DFT results

r2SCAN+rVV10 gives the (001) surface of Ag4PbMg13In2Te20 [P1] (remark: perhaps lowered by a distortion) a surface energy per unit area of 0.50 J m-2.
r2SCAN+D4 predicts that GeSi<sub>4</sub>Cl<sub>2</sub> [No. 164] has a magnetization M of 0.00 μB/atom.
DFT-r2SCAN predicts that TaMo<sub>2</sub>Te<sub>5</sub>I [No. 59] has a mass density of 7.60 g/cm^3, a decomposition energy (negative if stable) of 47 meV per atom and a cohesive energy (E<sub>coh</sub>) of 3.86 eV atom⁻¹.
r2SCAN+rVV10 predicts that Ba3IrO6 [P21/c] has a ΔH<sub>f</sub> of -2.29 eV atom⁻¹.
G0W0 from r2SCAN predicts that Cs2SiP2 [Ibam] (start: r²SCAN) has a min. E<sub>g</sub>^dir (G0W0, r2SCAN start) of 2.96 eV and a ΔE<sub>g</sub> (direct minus fundamental, G0W0 from r²SCAN) of 0.38 eV.
the study of a defect (r2SCAN, against HSE06's band edges) predicts that interstitial H in ZnIr2S4 [Fd-3m] has a defect formation energy (DFE) with E<sub>F</sub> at the center of the band gap, under defect-favoring growth conditions of 2.21 eV and a formation energy of interstitial H⁺ with the Fermi level at the valence band maximum of 1.24 eV.
DFT-r2SCAN gives the V<sub>N</sub>[0] defect in Li<sub>7</sub>MgScHf<sub>6</sub>N<sub>12</sub> [No. 5] a change in total supercell magnetisation on introducing a vacancy of 0.00 μ_B.
G0W0 from r2SCAN (with r2SCAN's spin-orbit coupling added) gives Ag<sub>2</sub>PdCl<sub>4</sub> [No. 64] a computed G0W0+SOC direct band gap of 2.73 eV and a computed G0W0+SOC direct–fundamental gap difference of 0.20 eV.
DFT-r2SCAN predicts that CeCuSi [No. 194] has a shear elastic modulus of 52 GPa and a Young's modulus (Y) of 129 GPa.
DFT-r2SCAN predicts that Zr<sub>6</sub>In<sub>2</sub>C<sub>3</sub>Bi<sub>4</sub> [No. 12] has a mass density of 8.30 g/cm^3, a decomposition energy (negative if stable) of 30 meV per atom, a cohesive energy (E<sub>coh</sub>) of 5.37 eV atom⁻¹ and a DOS at E<sub>F</sub> of 0.35 per eV per atom.
DFT-r2SCAN predicts that CuMgSi<sub>2</sub>O<sub>6</sub> [No. 14] has a computed band gap of 1.42 eV.
DFT-r2SCAN gives Sr3PtTi2O9 [C2/m] a computed band gap of 2.15 eV.
DFT-HSE06 gives Bi<sub>2</sub>CuO<sub>4</sub> [No. 55] a computed E<sub>g</sub> (direct) of 3.12 eV.
DFT-r2SCAN predicts that Zr<sub>11</sub>C<sub>8</sub> [No. 12] has a volume of 16.4 Å³/atom.
DFT-HSE06 gives Rb<sub>3</sub>NdSb<sub>2</sub>O<sub>6</sub> [No. 164] (remark: 4f levels left out) a computed E<sub>g</sub> (direct) of 4.22 eV.
an optimally tuned hybrid (PBE-based) predicts that BiAlSe<sub>3</sub> [No. 40] has an optimally tuned short-range exact-exchange fraction of 26.0 % and a quadratic spread of the Wannier function used to tune the functional of 3.43 Å².
HSE06+D3 predicts that Cs<sub>3</sub>LiAgCuTeS<sub>2</sub> [No. 11] has a volume of 27.4 Å³/atom.
DFT-r2SCAN predicts that the LaPt<sub>3</sub> (210) surface [No. 221] has a surface energy per unit area of 1.18 J m-2.
the study of a defect (r2SCAN, against HSE06's band edges, with one trapped carrier's self-interaction removed) predicts that the Hf<sub>Ga</sub> defect in ZnGaAl<sub>2</sub>SiN<sub>5</sub> [No. 4] has a defect formation energy (DFE) with E<sub>F</sub> at the center of the band gap, under defect-favoring growth conditions of 0.67 eV.
DFT-r2SCAN predicts that Tc2CoRu [Pmmn] has a mass density of 11.41 g/cm^3, a cohesive energy (E<sub>coh</sub>) of 5.89 eV atom⁻¹ and a DOS at E<sub>F</sub> of 0.576 per eV per atom.
r2SCAN+rVV10 gives ordered Mg<sub>0.5</sub>Zn<sub>0.5</sub>GaAlTeSe<sub>3</sub> [No. 35] a magnetization M of 0.00 μB/atom.
DFT-r2SCAN gives GdCu<sub>11</sub>(PO<sub>4</sub>)<sub>4</sub> [No. 6] a volume of 12.6 Å³/atom.
r2SCAN+U gives RaNiP<sub>2</sub>O<sub>7</sub> [No. 14] a mass density of 4.97 g/cm^3 and a decomposition energy (negative if stable) of 20 meV per atom.
r2SCAN+rVV10 predicts that BeHPO4·H2O [#1] has a magnetization M of 0.00 μB/atom.